{"formula": "Hf2MnZn", "sg": "P4/mmm", "xc": "DFT-r2SCAN", "interband ε2 at 3 eV": 21, "interband ε2 at 5 eV": 11}
{"formula": "Ag3GeSr", "sg": "I4mm, #107", "xc": "DFT-r2SCAN", "formation energy [eV atom⁻¹]": -0.23}